Computed values

- alpha-Al2O3 (space group R-3c), Zn on Al's site next to interstitial H, charge +1, spin 1/2, about C1 symmetry, nucleus: Al with 6 O at 1.84 to 1.95 Å, 1.93 Å from the atom with the most spin: HSE (remark: the sign means little, as η is near 1) ²⁷Al C_Q 3.65 MHz, EFG asymmetry parameter η 0.92
- AlN (aluminum nitride), Ti_Al-Ga_Al associate, charge 0, spin 1/2, about C1 symmetry, nucleus: Al with 4 N at 1.88 to 1.90 Å, 3.03 Å from the atom with the most spin: DD-PBE0 on HSE06 geometries ²⁷Al C_Q -1.51 MHz, site spin magnetisation (Voronoi-cell integration) 0.005 electrons
- ordered Hf0.5Zr0.5O2 (space group Pc), F_O-Al_Hf associate, polar orthorhombic phase, Hf and Zr in alternate (001) planes, charge -1, spin 1/2, on the O site with 2 Hf and 1 Zr at a mean 2.11 Å, about C1 symmetry, nucleus: Al with 5 O at 1.89 to 2.00 Å and 1 F at 1.93 Å, part of the defect, 4.05 Å from the atom with the most spin: PBEsol on HSE06 geometries ²⁷Al C_Q 4.46 MHz, site spin magnetisation (Voronoi-cell integration) 0.000 electrons